DFT results

trigonal Be₃SbN₃ [P3̄, No. 147] | r2SCAN+rVV10 | enthalpy of formation: -0.64 eV/atom
orthorhombic EuYAl₂O₆ [Pmc2₁, No. 26] | r2SCAN meta-GGA | enthalpy of formation: -3.46 eV/atom
Fe2CoH [Immm] | r2SCAN meta-GGA | enthalpy of formation: 0.03 eV/atom
hexagonal AlTcI₃Cl₄ [P6₃mc, No. 186] | r2SCAN+rVV10 | enthalpy of formation: -1.01 eV/atom
HgCdP4N8 [C2] | r2SCAN meta-GGA | enthalpy of formation: -0.32 eV/atom
tetragonal CeNiBN [P4/nmm, No. 129] | DFT (PBE) | enthalpy of formation: -1.01 eV/atom
YCl3 [P63/m] | r2SCAN+rVV10 | enthalpy of formation: -2.70 eV/atom [experiment: YCl3 (monoclinic, C2/m): formation enthalpy = -1025 kJ/mol]
hexagonal CaAgP [P6₃/mmc, No. 194] | HSE06 hybrid DFT | enthalpy of formation: -0.81 eV/atom
orthorhombic CoAlB [Cmcm, No. 63] | r2SCAN meta-GGA | enthalpy of formation: -0.17 eV/atom
Li2BC3 [Fmmm] | DFT (PBE) | enthalpy of formation: -0.17 eV/atom
tetragonal CaRuGe [P4/nmm, No. 129] | DFT (PBEsol) | enthalpy of formation: -0.55 eV/atom
orthorhombic CsAlTiO₄ [Imm2, No. 44] | r2SCAN meta-GGA | enthalpy of formation: -3.06 eV/atom
orthorhombic Na₃NbSe₄ [Cmc2₁, No. 36] | DFT (PBE) | enthalpy of formation: -0.97 eV/atom
monoclinic ZrCl₂ [C2/m, No. 12] | r2SCAN+D4 | enthalpy of formation: -1.98 eV/atom [experiment: ZrCl2 (phase not stated): formation enthalpy = -502 kJ/mol, or -1.734 eV/atom (298.15 K)]
NbRh3Be [Pm-3m] | r2SCAN meta-GGA | enthalpy of formation: -0.21 eV/atom
rhombohedral Pb₃Rh₂Te₃ [R3̄, No. 148] | r2SCAN+rVV10 | enthalpy of formation: -0.38 eV/atom
triclinic Hg₂Ni₃F₁₅ [P1, No. 1] | r2SCAN+U | enthalpy of formation: -1.62 eV/atom
Tl2AuAsSe4 [I-42m] | r2SCAN+rVV10 | enthalpy of formation: -0.16 eV/atom
orthorhombic Cs₂HfO₃ [Cmcm, No. 63] | B3LYP | enthalpy of formation: -2.66 eV/atom
sulvanite-type Cu₃VSe₄ | DFT (PBE) | enthalpy of formation: -0.49 eV/atom
monoclinic Se₁₀I₂ [C2, No. 5] | r2SCAN+rVV10 | enthalpy of formation: 0.02 eV/atom
rhombohedral RbLiSc₂S₄ [R3̄m, No. 166] | r2SCAN+rVV10 | enthalpy of formation: -2.02 eV/atom
monoclinic Mn₃FeSnSb₃ [C2/c, No. 15] | r2SCAN meta-GGA | enthalpy of formation: -0.09 eV/atom
tetragonal Sr₂FeTiO₆ [P4/mmm, No. 123] | r2SCAN+U | enthalpy of formation: -2.83 eV/atom
Q-phase NaNbO₃ | DFT (PBE) | enthalpy of formation: -2.50 eV/atom [experiment: NaNbO3 (Pbcm): formation enthalpy = -2.7277 eV/atom (298 K)]
monoclinic Na₂Pb₂O₅ [C2/m, No. 12] | r2SCAN meta-GGA | enthalpy of formation: -1.28 eV/atom
rhombohedral NaCd₄Bi₃ [R3̄m, No. 166] | DFT (PBE) | enthalpy of formation: -0.07 eV/atom
monoclinic HfOsPtSi [C2/m, No. 12] | r2SCAN meta-GGA | enthalpy of formation: -0.84 eV/atom
hexagonal ScF₃ [P6₃/mmc, No. 194], no spin | r2SCAN+rVV10 | enthalpy of formation: -3.98 eV/atom [experiment: ScF3 (Pm-3m): formation enthalpy = -1629.2 kJ/mol (298 K)]
tetragonal Co₂Pt₈Ge [P4/mmm, No. 123] | r2SCAN meta-GGA | enthalpy of formation: -0.16 eV/atom
cubic Cs₂SiH₆ [Fm3̄m, No. 225] | r2SCAN meta-GGA | enthalpy of formation: -0.28 eV/atom
rhombohedral C₃PO₃N₃ [R3m, No. 160] | r2SCAN+D4 | enthalpy of formation: -0.48 eV/atom